With rev-vdW-DF2, we obtain for Al(Me-amd)Cl2 adsorbed on Al/Cu-terminated θ-CuAl2(101) (Me-amd: N,N'-dimethylacetamidinate) (remark: some starts fell apart, so it may be short-lived) a Al-N bond length within the adsorbate of 1.93 Å and a longest Al-Cl bond length within the adsorbate of 2.31 Å.